Simulation summary

Ni6AgBi in P4/mmm by DFT-r2SCAN => density ρ 10.78 g/cc, average nearest-neighbour interatomic distance 2.583 Å, length of lattice vector a 5.245 Å, lattice parameter c 3.747 Å, Ni–neighbour distance averaged over the 12 closest atoms 2.632 Å
rhombohedral LaCuO3, neutral La-on-Cu antisite defect (LaCu), 40-atom cell by vdW-DF => mean density of states in a window of roughly ±0.4 eV centred on EF 0.281 states/eV per atom